Crystal & Symmetry & Method & Result \\
\hline
Cs2 Rh3 S4 & Fmmm, orthorhombic & r2SCAN+rVV10 & average Bader volume of Cs 34.6 Å^3; average Bader volume of Rh 18.4 Å^3; average Bader volume of S 25.4 Å^3 \\
Cu7 O12 Y1 & Im-3, cubic & r²SCAN & average Bader volume of Y 11.6 Å^3; average Bader volume of Cu 7.8 Å^3; average Bader volume of O 10.2 Å^3 \\
Cl6 Mg2 Sc1 & P-1, triclinic & r2SCAN+rVV10 & average Bader volume of Mg 5.4 Å^3; average Bader volume of Sc 12.2 Å^3; average Bader volume of Cl 30.0 Å^3 \\
EuZrS3 & Pnma & r²SCAN & average Bader volume of Eu 19.3 Å^3; average Bader volume of Zr 12.6 Å^3; average Bader volume of S 27.6 Å^3 \\
Ge1 Mg2 Ni3 & P6$_{3}$/mmc, hexagonal & r²SCAN & average Bader volume of Mg 5.7 Å^3; average Bader volume of Ni 16.9 Å^3; average Bader volume of Ge 18.2 Å^3 \\
Y2Pd2B2CN & P4mm & r²SCAN & average Bader volume of Y 13.8 Å^3; average Bader volume of Pd 16.4 Å^3; average Bader volume of B 5.9 Å^3; average Bader volume of C 18.1 Å^3; average Bader volume of N 15.8 Å^3 \\
As1 Po3 Si1 & R-3, rhombohedral & r2SCAN+rVV10 & average Bader volume of As 22.9 Å^3; average Bader volume of Si 19.4 Å^3; average Bader volume of Po 38.7 Å^3 \\
Br2 Ca3 Fe2 O5 & I4/mmm, tetragonal & r2SCAN+U+rVV10 & average Bader volume of Ca 12.6 Å^3; average Bader volume of Fe 7.6 Å^3; average Bader volume of O 13.1 Å^3; average Bader volume of Br 34.1 Å^3 \\